Q: What does GGA-PBEsol give for Pt2Al (Pnma) (+1% biaxial strain in the (100) plane)?
A: The volume is 14.6 A^3/atom.